| compound | space group | system | functional | computed band gap [eV] |
|---|---|---|---|---|
| MgCdTeSe | P4/mmm | 1 + 1 superlattice | LDA | 0.00 |